Simulation summary

Formula; Symmetry; Case; Functional; Defect's acceptor level, above the valence-band top [eV]; Defect's deepest level, from the nearer band edge [eV]
Y2Ba2O5; No. 12; rubidium on the barium site; r2SCAN, against HSE06's band edges; 0.86; 0.86